Simulation summary

crystal & system & functional & remark & log10 of the high-pressure-limit rate constant (cm³ molecule⁻¹ s⁻¹) at 100 °C & log10 of the high-pressure-limit rate constant (cm³ molecule⁻¹ s⁻¹) at 200 °C & log10 of the high-pressure-limit rate constant (cm³ molecule⁻¹ s⁻¹) at 300 °C & log10 of the high-pressure-limit rate constant (cm³ molecule⁻¹ s⁻¹) at 400 °C \\
\hline
the gas-phase silylation Rh(acac)(cod) + SiHCl3 → Rh(SiCl3)(cod) + Hacac & Hacac: acetylacetone (enol), acac: acetylacetonate, cod: 1,5-cyclooctadiene & transition-state theory with Eckart tunneling on PW6B95-D3(BJ)//ωB97X-D3(BJ) & not checked against measurements & -24.4 & -22.4 & -21.0 & -20.1 \\